Simulation summary

Compound & Symmetry & Case & Method & Remark & Result \\
\hline
Y$_2$IrAuC & P4/mmm & Ni$_\text{Au}$, 12.5% Ni-doped & rev-vdW-DF2 & - & density of electronic states g(E) within roughly 0.4 eV on either side of the Fermi level 0.396 states/eV per atom \\
Y$_6$Pt$_{13}$Ga$_4$ & Im$\bar{3}$m & Ir$_\text{Pt}$ (6-fold site), sublattice concentration 1/26 & HSE03 & - & density of electronic states g(E) within roughly 0.4 eV on either side of the Fermi level 0.276 states/eV per atom \\
Sr$_2$Ir$_2$InSi & P4mm & - & r2SCAN+SOC & - & density of electronic states g(E) within roughly 0.4 eV on either side of the Fermi level 0.443 states/eV per atom \\
VNbO4 & Pmma & neutral O vacancy (next to 2 Nb and 1 V), 24-atom cell & mBEEF & - & density of electronic states g(E) within roughly 0.4 eV on either side of the Fermi level 0.357 states/eV per atom; electron spin polarization in an energy window around E$_F$ 51.79 %; net magnetic moment of the simulation cell (spin only) 6.026 Bohr magnetons; maximum atom-resolved spin moment 1.642 Bohr magnetons \\
B$_4$AlSbP$_2$As$_2$ & Imm2 & - & SCAN & - & density of electronic states g(E) within roughly 0.4 eV on either side of the Fermi level 0.114 states/eV per atom \\
Ta$_3$Pd$_2$ & I4/mmm & V$_\text{Ta}^{×}$ (next to 2 Pd and 12 Ta), 25-atom simulation cell & r²SCAN & - & density of electronic states g(E) within roughly 0.4 eV on either side of the Fermi level 0.708 states/eV per atom \\
Mg$_4$Ag$_2$Cu & R$\bar{3}$m & Al$_\text{Mg}$ (11-fold site), sublattice concentration 1/16 & HSE06 & - & density of electronic states g(E) within roughly 0.4 eV on either side of the Fermi level 0.283 states/eV per atom \\
La$_8$SnSb$_3$Te$_4$ & R$\bar{3}$m & - & r²SCAN & - & density of electronic states g(E) within roughly 0.4 eV on either side of the Fermi level 0.410 states/eV per atom \\
RuB2 & Pmmn & Mg substituting for Ru, 1 in 8 & PBEsol & - & density of electronic states g(E) within roughly 0.4 eV on either side of the Fermi level 0.260 states/eV per atom \\
Sn$_6$Si$_3$Ge & Imm2 & - & PBEsol & - & density of electronic states g(E) within roughly 0.4 eV on either side of the Fermi level 0.133 states/eV per atom; G$_{VRH}$ 28.32 GPa; polycrystalline Young's modulus (Hill) 72.24 GPa; maximum zone-centre phonon frequency ω$_{max}$ of the modelled cell 370.3 cm^-1; E$_{mix}$ (ref. Sn$_3$Si$_2$ and Sn$_3$Ge$_2$, both Imma) 2.651 meV/atom; Hill-averaged Poisson ratio 0.275 \\
MoVSe$_3$Te & P3m1 & Bi$_\text{V}$, sublattice concentration 1/4 & r2SCAN+rVV10 & - & density of electronic states g(E) within roughly 0.4 eV on either side of the Fermi level 0.337 states/eV per atom; electron spin polarization in an energy window around E$_F$ 20.29 %; net magnetic moment of the simulation cell (spin only) 3.035 Bohr magnetons; maximum atom-resolved spin moment 1.335 Bohr magnetons \\
CaPd$_2$Ga$_3$ & P6/mmm & Ca$_\text{i}^{×}$, 36-atom simulation cell & r²SCAN & - & density of electronic states g(E) within roughly 0.4 eV on either side of the Fermi level 0.398 states/eV per atom \\
MgCuP & P63/mmc & - & HSE06 & - & density of electronic states g(E) within roughly 0.4 eV on either side of the Fermi level 0.034 states/eV per atom; G$_{VRH}$ 29.06 GPa; polycrystalline Young's modulus (Hill) 78.56 GPa; stiffness matrix element C11 185.9 GPa; stiffness matrix element C12 115.7 GPa; stiffness matrix element C13 35.83 GPa \\
Au4In10Bi & P-1 & neutral Bi-on-Au antisite (site 2 of 2), 30-atom cell & HISS & - & density of electronic states g(E) within roughly 0.4 eV on either side of the Fermi level 0.316 states/eV per atom \\
Ba3Nb4O12 & Im-3m & Sr substituting for Ba, 1 in 6 & r²SCAN & doubtful & density of electronic states g(E) within roughly 0.4 eV on either side of the Fermi level 0.177 states/eV per atom \\
Nb$_3$CN$_2$ & P$\bar{6}$m2 & P$_\text{N}$ (site 2 of 3), sublattice concentration 1/16 & PBEsol & - & density of electronic states g(E) within roughly 0.4 eV on either side of the Fermi level 0.413 states/eV per atom \\
HfPt$_2$NiSi$_4$ & Pm & Pd$_\text{Pt}$ (9-fold site), sublattice concentration 1/8 & r2SCAN+SOC & - & density of electronic states g(E) within roughly 0.4 eV on either side of the Fermi level 0.337 states/eV per atom \\
Pd$_8$Zn$_2$P & P4/mmm & - & r²SCAN & - & density of electronic states g(E) within roughly 0.4 eV on either side of the Fermi level 0.631 states/eV per atom \\
Sc$_4$AuSeS$_2$ & P2/m & - & PBEsol & - & density of electronic states g(E) within roughly 0.4 eV on either side of the Fermi level 0.585 states/eV per atom \\
NbW3Mo6 & P21/m & - & HSEsol & - & density of electronic states g(E) within roughly 0.4 eV on either side of the Fermi level 0.381 states/eV per atom \\
CaPd6In6 & C2/m & neutral Pd vacancy (site 2 of 2), 26-atom cell & r²SCAN & - & density of electronic states g(E) within roughly 0.4 eV on either side of the Fermi level 0.460 states/eV per atom \\
Cu2ZnGeSTe3 & Cm & Hg substituting for Zn, 1 in 4 & PBEsol & - & density of electronic states g(E) within roughly 0.4 eV on either side of the Fermi level 0.151 states/eV per atom \\
Ta$_4$GaGeC$_2$ & P$\bar{6}$m2 & - & mTASK & - & density of electronic states g(E) within roughly 0.4 eV on either side of the Fermi level 0.332 states/eV per atom \\
θ-TaN & P$\bar{6}$m2 & - & r2SCAN+SOC & - & density of electronic states g(E) within roughly 0.4 eV on either side of the Fermi level 0.030 states/eV per atom \\
ScGe2 & C2/c & - & HSE06 & - & density of electronic states g(E) within roughly 0.4 eV on either side of the Fermi level 0.321 states/eV per atom \\
GeSi$_3$C$_3$Sn & P3m1 & Si$_\text{Ge}^{×}$ (site 1 of 2), 48-atom simulation cell & PBEsol & - & density of electronic states g(E) within roughly 0.4 eV on either side of the Fermi level 0.160 states/eV per atom \\
MnGa$_3$ & P4$_2$/mnm & - & PBEsol & - & density of electronic states g(E) within roughly 0.4 eV on either side of the Fermi level 0.379 states/eV per atom; electron spin polarization in an energy window around E$_F$ 19.11 %; maximum atom-resolved spin moment 0.957 Bohr magnetons \\
Ti$_4$In$_2$C & I4$_1$/amd & Mo$_\text{Ti}$ (13-fold site), sublattice concentration 1/16 & PBEsol & - & density of electronic states g(E) within roughly 0.4 eV on either side of the Fermi level 0.741 states/eV per atom \\
SrCaRu$_2$O$_6$ & Amm2 & H$_\text{O}$ (site 2 of 4), sublattice concentration 1/18 & r²SCAN & - & density of electronic states g(E) within roughly 0.4 eV on either side of the Fermi level 0.649 states/eV per atom \\
BaInBi$_4$ & F$\bar{4}$3m & - & HSE06 & - & density of electronic states g(E) within roughly 0.4 eV on either side of the Fermi level 0.396 states/eV per atom \\
ScCoZn & P31m & - & PBEsol & - & density of electronic states g(E) within roughly 0.4 eV on either side of the Fermi level 0.756 states/eV per atom \\
RhPdBi$_4$ & P4/mmm & Pb$_\text{Bi}$, sublattice concentration 1/16 & PBEsol & - & density of electronic states g(E) within roughly 0.4 eV on either side of the Fermi level 0.496 states/eV per atom \\